Within PBE0-D3(BJ)//ωB97X-D3(BJ), the reactant complex of the gas-phase insertion SiCl(CH3)3 + GeH2 → CH3GeH2SiCl(CH3)CH3 (singlet) (remark: not checked against measurements) is found to have an enthalpy at 298 K relative to the separated reactants of -48.6 kJ/mol.
Within PBE0-D3(BJ)//ωB97X-D3(BJ), the initial complex of Sc(CH3)2Br with Al(CH3)3 on the gas-phase ligand-exchange pathway to Sc(CH3)3 + Al(CH3)2Br (calculated as a singlet) (remark: not checked against measurements) is found to have an enthalpy at 298 K relative to the separated reactants of -178.3 kJ/mol.
the reactant complex of the gas-phase protolysis Al(CH3CH(CH3)O)(CH3)2 + HBr → Al(CH3)2Br + CH3CH(CH3)OH (calculated as a singlet) was studied in PBE0-D3(BJ)//ωB97X-D3(BJ) (remark: not checked against measurements), where its enthalpy at 298 K relative to the separated reactants equals -36.4 kJ/mol.
the initial complex of HfHCl3 with AlH3 on the gas-phase ligand-exchange pathway to HfH2Cl2 + AlH2Cl (calculated as a singlet) was studied in PBE0-D3(BJ)//ωB97X-D3(BJ) (remark: not checked against measurements), where its enthalpy at 298 K relative to the separated reactants equals -161.5 kJ/mol.
Within PW6B95-D3(BJ)//ωB97X-D3(BJ), the initial complex of SiH3OCH3 with BH3 on the gas-phase ligand-exchange pathway to SiH4 + BH2OCH3 (calculated as a singlet) (remark: not checked against measurements) is found to have an enthalpy at 298 K relative to the separated reactants of -72.7 kJ/mol.
Within PBE0-D3(BJ)//ωB97X-D3(BJ), the product complex for the gas-phase ligand-exchange reaction WH3Cl3 + SiH4 → WH4Cl2 + SiH3Cl (calculated as a singlet) (remark: not checked against measurements) is found to have an enthalpy at 298 K relative to the separated reactants of 15.9 kJ/mol.
the reactant-side complex (gas-phase oxidative addition, Ru(CH2CHCH2)2 + HCl → RuH(CH2CHCH2)2Cl) (calculated as a singlet) was studied in ωB97M-V//ωB97X-D3(BJ) (remark: not checked against measurements), where its enthalpy at 298 K relative to the separated reactants equals -40.2 kJ/mol.
Within PW6B95-D3(BJ)//ωB97X-D3(BJ), the reactant complex of the gas-phase abstraction Mo(PhEt)2 + CH3 → Mo(cyclo[C(CHCH3)CHCHCHCHCH])(PhEt) + CH4 (doublet; PhEt: ethylbenzene) (remark: not checked against measurements) is found to have an enthalpy at 298 K relative to the separated reactants of -6.4 kJ/mol.
the reactant complex of the gas-phase protolysis SiF(CH3)2(N(CH3)2) + HF → SiF2(CH3)(N(CH3)2) + CH4 (calculated as a singlet) was studied in r2SCAN-D4//ωB97X-D3(BJ) (remark: not checked against measurements), where its enthalpy at 298 K relative to the separated reactants equals -49.6 kJ/mol.
the entrance complex for the Zn(CH3CH)(C2H5) + NH3 abstraction channel of the gas-phase Zn(C2H5)2 + NH2 reaction (calculated as a doublet) was studied in r2SCAN-D4//ωB97X-D3(BJ) (remark: not checked against measurements), where its enthalpy at 298 K relative to the separated reactants equals -105.6 kJ/mol.
Within ωB97M-V//ωB97X-D3(BJ), the entrance complex for the Ta(CH3)3Cl + GeH3Cl abstraction channel of the gas-phase Ta(CH3)3Cl2 + GeH3 reaction (calculated as a doublet) (remark: not checked against measurements; strong spin-orbit coupling is left out) is found to have an enthalpy at 298 K relative to the separated reactants of -5.1 kJ/mol.
Within r2SCAN-D4//ωB97X-D3(BJ), the initial complex formed between IrCl3 and N2H4 in the gas phase before protolytic cleavage to Ir(NH2NH)Cl2 and HCl (triplet spin state) (remark: not checked against measurements; strong spin-orbit coupling is left out) is found to have an enthalpy at 298 K relative to the separated reactants of -183.9 kJ/mol.